Ti<sub>4</sub>MoRu<sub>3</sub> in #123
functional: DFT-PBEsol
bulk modulus: 221 GPa